{"formula": "monoclinic InMnI3", "sg": "C2/m", "case": "(001) surface, 10.6 Å film", "xc": "HSE12", "remark": "not the ground state", "computed bandgap [eV]": 3.64}
{"formula": "monoclinic Zr3Ti4NiSi8", "sg": "Pm", "case": "neutral V_{Si} (site 1 of 8), 32-atom cell, from the pure elements", "xc": "LDA", "remark": "doubtful: it includes the strain energy of another functional's geometry", "E_form [eV]": 3.27}
{"formula": "KMnCO3F", "sg": "P-6c2", "case": "Cr substituting for Mn, 1 in 6", "xc": "HSE06", "remark": "not the ground state", "computed largest E_g near the Fermi energy [eV]": 3.895, "computed E_LUMO − E_HOMO [eV]": 3.895, "net μ_spin per cell [μ_B]": 29, "highest spin moment of any atom [μ_B]": 4.413}
{"formula": "tetragonal Sc2AgSi2", "sg": "P4/mbm", "case": "Er_{Sc}, 1 in 12", "xc": "PET-OMat-S (machine-learned potential)", "energy of substitution [eV]": 0.06}
{"formula": "tetragonal MgLa5Sc2", "sg": "I4mm", "case": "neutral Sc_{Mg}, 32-atom cell, from the pure elements", "xc": "HSE06", "remark": "doubtful: it includes the strain energy of another functional's geometry", "E_form [eV]": 0.15}
{"formula": "orthorhombic Ba3ZrTi2O9", "sg": "Amm2", "case": "neutral V_{O} (next to 2 Ti), 30-atom cell, from the pure elements", "xc": "r2SCAN", "E_form [eV]": 6.25}
{"formula": "cubic Sc2RhZn", "sg": "Fm-3m", "case": "neutral V_{Rh}, 32-atom cell", "xc": "TASK", "DOS within ~0.4 eV of E_F [states/eV per atom]": 0.533}
{"formula": "Zr3Ni2Si4", "sg": "C2/m", "case": "(010) surface, 7.8 Å film", "xc": "LDA", "DOS within ~0.2 eV of E_F [states/eV per atom]": 0.517}
{"formula": "Hf2Ni2Zn3", "sg": "C2/m", "xc": "HSE06", "computed bandgap [eV]": 0.00}
{"formula": "orthorhombic TiVO4", "sg": "Pca21", "xc": "PBEsol", "formation enthalpy [eV/atom]": -2.74}
{"formula": "tetragonal Cs3CdBr5", "sg": "I4/mcm", "case": "neutral V_{Cs} (11-fold site), 36-atom cell, from the pure elements", "xc": "GAM", "E_form [eV]": 4.18}
{"formula": "tetragonal LaScRhSi2", "sg": "I-4m2", "case": "(100) surface, 6.2 Å film", "xc": "vdW-DF", "DOS within ~0.2 eV of E_F [states/eV per atom]": 0.639}
{"formula": "tetragonal Ti3RuCu2", "sg": "P4/mmm", "case": "neutral V_{Ti} (next to 4 Cu and 4 Ru), 24-atom cell, from the pure elements", "xc": "r2SCAN", "E_form [eV]": 2.52}
{"formula": "tetragonal Ta5Fe", "sg": "P4/mmm", "case": "(110) surface, 9.0 Å film", "xc": "r2SCAN+rVV10", "DOS within ~0.2 eV of E_F [states/eV per atom]": 0.938, "spin polarization near E_F [%]": -4.13, "highest spin moment of any atom [μ_B]": 2.159}
{"formula": "trigonal MgCd3Zn2S6", "sg": "P31m", "case": "(10-10) surface, 17.9 Å film", "xc": "HSE12", "ionisation energy [eV]": 6.94}
{"formula": "cubic FeAl (iron monoaluminide)", "sg": "Pm-3m", "case": "Mo_{Al}, 1 in 16", "xc": "PBEsol", "cell parameter a [Å]": 2.849, "⟨d⟩ from the doped site to its 8 NNs [Å]": 2.473, "per-atom volume change ΔV/V_0 [%]": 0.429}
{"formula": "FeAg3F7", "sg": "Cmmm", "xc": "r2SCAN+rVV10", "remark": "not the ground state", "DOS within ~0.4 eV of E_F [states/eV per atom]": 0.357, "spin polarization near E_F [%]": 56.97, "highest spin moment of any atom [μ_B]": 4.128}
{"formula": "orthorhombic ZrSSe", "sg": "Pnma", "case": "(010) surface, 5.8 Å film", "xc": "r2SCAN", "surface energy γ [J m⁻²]": 0.91}
{"formula": "monoclinic Ni5Ge", "sg": "C2/m", "case": "(100) surface, 3.7 Å film", "xc": "HISS", "remark": "doubtful: it includes the strain energy of another functional's geometry", "surface energy γ [J m⁻²]": 1.54}
{"formula": "cubic MnRhCoGa", "sg": "F-43m", "case": "(110) surface, 6.2 Å film", "xc": "r2SCAN", "net magnetization [μB per atom]": 1.44}
{"formula": "monoclinic Cu3Si (tricopper silicide)", "sg": "C2/m", "case": "Bi_{Si}, 1 in 8", "xc": "HSE06", "DOS within ~0.4 eV of E_F [states/eV per atom]": 0.249}
{"formula": "Heusler MnPd2Sn", "case": "(110) surface, 8.9 Å film", "xc": "r2SCAN", "DOS within ~0.2 eV of E_F [states/eV per atom]": 0.440, "highest spin moment of any atom [μ_B]": 4.480}
{"formula": "At", "sg": "Cmce", "case": "sheet, 1 layer", "xc": "rVV10", "ionisation energy [eV]": 5.70}
{"formula": "tetragonal Pt2NiAg", "sg": "P4/mmm", "xc": "r2SCAN-L", "net magnetization [μB per atom]": 0.35}